Simulation summary

1. Br2 Cl4 Cs2 Ir1(101) surface (I4/mmm, no. 139), 11.9 Å film: LDA calculated bandgap 0.00 eV
2. HfZr2Ti2N5 (hafnium zirconium titanium nitride) (I4mm, no. 107), (110) slab, 6.6 Å film: HSE06 calculated bandgap 0.00 eV
3. AlCoNiAg (Pmmm): PBEsol calculated bandgap 0.00 eV
4. InAl4AsSb4 (R3m), (11-20) surface, 8.7 Å film: HSE06 calculated bandgap 1.39 eV
5. Ta2Co3Sn intermetallic (P63/mmc, no. 194), (10-10) slab, 12.9 Å film: PBEsol calculated bandgap 0.00 eV
6. Al5NAs4 (Cm), (010) surface, 5.8 Å film: HSE06 calculated bandgap 1.14 eV
7. MgCoAs (Pnma), (110) surface, 5.0 Å film: HSE06 calculated bandgap 0.00 eV
8. C3 Hf4 N1, (110) thin film, about 11 Å thick ({100} on the underlying cubic axes), with O for the outermost C: r2SCAN calculated bandgap 0.00 eV
9. Mg1 N1 O1 Sc1 (P4/mmm, no. 123): HSE06 calculated bandgap 2.00 eV
10. Mg4In5Ga intermetallic (P4/mmm, no. 123): r2SCAN calculated bandgap 0.00 eV
11. LaGaAl3 intermetallic (I4mm, no. 107), (100) slab, 4.3 Å film: BEEF-vdW calculated bandgap 0.00 eV
12. C1 N2 Nb2 Zr1(10-10) surface (P-3m1, no. 164), 5.5 Å film: PBEsol calculated bandgap 0.00 eV
13. LaPdGe2 (lanthanum palladium germanide) (Cmcm, no. 63): HISS calculated bandgap 0.00 eV
14. Y5NiAu4 intermetallic (P4/mmm, no. 123), (101) slab, 3.4 Å film: HSE06 calculated bandgap 0.00 eV
15. F8 Ge2 Zr1 (C2/m, no. 12), nanosheet, 1 layer: HISS calculated bandgap 6.67 eV
16. Sc2Pd2Pt2Zn3 (Cm): r2SCAN calculated bandgap 0.00 eV
17. NbOBr2 (P-1), sheet, 1 layer: HSE06+D3(BJ) calculated bandgap 1.85 eV
18. tantalum dihydride (TaH2), (111) thin film, about 10 Å thick, with O for the outermost H: HSE12 calculated bandgap 0.00 eV
19. Y5AuTe4 (yttrium gold telluride), (001) thin film, about 9 Å thick (on the ordered crystal's own axes), with In for the outermost Y: HISS calculated bandgap 0.00 eV
20. CoNi2B (cobalt nickel boride) (Cmcm, no. 63), (110) slab, 5.2 Å film: HSE06 calculated bandgap 0.00 eV
21. Hf2TiNi intermetallic (P4/mmm, no. 123), (110) slab, 11.0 Å film: PBEsol calculated bandgap 0.00 eV
22. Pt7Ag5 intermetallic (P2/m, no. 10), (100) slab, 17.8 Å film: HSE12s calculated bandgap 0.00 eV
23. W5As4 (tungsten arsenide) (I4/m, no. 87), (110) slab, 6.8 Å film: HISS calculated bandgap 0.00 eV
24. LaNiRuGe2 (lanthanum nickel ruthenium germanide) (F222, no. 22): HSE06 calculated bandgap 0.00 eV
25. As1 Co2 Mg1 P1 (Fmm2, no. 42): PBEsol+DMFT calculated bandgap 0.00 eV
26. Ni1 S1 Se1(001) surface (P213, no. 198), 11.3 Å film: HISS (remark: doubtful) calculated bandgap 0.39 eV
27. WAgCu (I4mm): HSE06 calculated bandgap 0.00 eV
28. MoCo3Ni4 intermetallic (I4/mmm, no. 139), (100) slab, 5.2 Å film: HISS calculated bandgap 0.00 eV
29. HfNbInC (hafnium niobium indium carbide) (P-3m1, no. 164), (11-20) slab, 6.4 Å film: HSE06 calculated bandgap 0.00 eV
30. Cd1 Co1 O1 S1, (100) thin film, about 11 Å thick (on the ordered crystal's own axes), with Zn for the outermost Cd: r2SCAN (remark: doubtful: the cells may differ in a second way, such as a distortion that only some of them made, so their differences needn't come from the stated change) calculated bandgap 0.00 eV
31. ZnHg3Te4 (P-43m): N12-SX calculated bandgap 0.35 eV
32. MnCuGa intermetallic (P-62m, no. 189): HSE06 calculated bandgap 0.00 eV